DFT results

| Crystal | Case | Theory | Remark | Shortest O-H bond distance [Å] | Largest bonded O–H distance [Å] | O–Al bond length [Å] | Donated H-bond length (H···Cl) [Å] | Donated H-bond length (H···O) [Å] |
|---|---|---|---|---|---|---|---|---|
| AlN(10-10) with coadsorbed OH and H, one on each first-layer Al and N atom, respectively | surface O atom (bonded to 2 H and Al; donating an H bond to Cl, donating an H bond to O; level with the adsorbate-free surface's top heavy atom) beside intact adsorbed BCl3, surface coverage 1.08 nm⁻² | r2SCAN+rVV10 | the surface is metastable, as it has a lower form; a bond of the surface opens | 1.01 | 1.02 | 1.82 | 1.96 | 1.57 |